{"compound": "Li2CaUF8", "space_group": "I-4", "method": "r2SCAN+U", "U magnetic moment [μB]": 1.70}
{"compound": "WFeRh2", "space_group": "I4/mmm, #139", "method": "r²SCAN", "W magnetic moment [μB]": -0.25, "Fe magnetic moment [μB]": 2.95, "Rh magnetic moment [μB]": 0.15}
{"compound": "Cs2PuO2Br4", "space_group": "P2_1/c, #14", "method": "r2SCAN+U", "Pu magnetic moment [μB]": 1.66, "O magnetic moment [μB]": -0.11}
{"compound": "BaRhIrCu", "space_group": "R3m, #160", "method": "r²SCAN", "Rh magnetic moment [μB]": 0.51, "Ir magnetic moment [μB]": 0.49}
{"compound": "CuCoAlO4", "space_group": "P4_122, #91", "method": "r2SCAN+U", "Cu magnetic moment [μB]": 0.66}
{"compound": "Sc6In2C", "space_group": "Fm-3m, #225", "method": "r²SCAN", "Sc magnetic moment [μB]": 0.11, "C magnetic moment [μB]": -0.06}
{"compound": "NiH4I2O10·6H2O", "space_group": "P2_1/c, #14", "method": "r2SCAN+rVV10", "Ni magnetic moment [μB]": 1.70}
{"compound": "CsCuOsBr6", "space_group": "P312, #149", "method": "r2SCAN+rVV10", "Cu magnetic moment [μB]": 0.32, "Os magnetic moment [μB]": 0.94, "Br magnetic moment [μB]": 0.06}